Computed values

α-CNb2 [#62], under uniaxial strain of +1.6% in the [010] direction, other dimensions fixed by TPSS -> density of states within about 0.4 eV of the Fermi energy 0.458 states/eV per atom
Ir2RuSi8V [#10], at a pressure of 2.5 GPa by optB88-vdW -> density of states within about 0.4 eV of the Fermi energy 0.519 states/eV per atom
Mo3ReS8 [#25], (010)-plane biaxial strain: +1% by optB88-vdW -> density of states within about 0.4 eV of the Fermi energy 0.251 states/eV per atom
Pd2Se3Te [#4], uniaxially strained by +0.5% along [001] by DFT (PBE) -> density of states within about 0.4 eV of the Fermi energy 0.564 states/eV per atom
Na2Mn2PAs [P4mm], spins alternating (110) planes by AM05 -> density of states within about 0.4 eV of the Fermi energy 0.832 states/eV per atom, largest atomic spin magnetic moment 2.135 μ_B
Ag5F6Li [#164] by PBE+D4 -> density of states within about 0.4 eV of the Fermi energy 0.077 states/eV per atom
C3MoSi2 [#156] by DFT (LDA) (remark: doubtful: the average over energy may be far from the value at the Fermi level itself, and can even change the other way) -> density of states within about 0.4 eV of the Fermi energy 0.357 states/eV per atom
HfMn6Sn6 [#191] by optB88-vdW (remark: doubtful: the average over energy may be far from the value at the Fermi level itself, and can even change the other way) -> density of states within about 0.4 eV of the Fermi energy 0.562 states/eV per atom, spin polarization near E_F -2.33 %
Ti2Ge [Fd-3m] by LAK -> density of states within about 0.4 eV of the Fermi energy 0.771 states/eV per atom
Zr8Al2C3N3 [P-3m1] by PW91 -> density of states within about 0.4 eV of the Fermi energy 0.383 states/eV per atom
SSeTi [#164] by GFN1-xTB (tight binding) (remark: doubtful: it relaxed to a cell whose proportions differ from the given one's by over 8%) -> density of states within about 0.4 eV of the Fermi energy 0.858 states/eV per atom, ΔE relative to the P-6m2 ordered structure (0% unlike pairs) 0.150 meV atom⁻¹
AlC4SiW6 [#187] by DFT (PBEsol) -> density of states within about 0.4 eV of the Fermi energy 0.611 states/eV per atom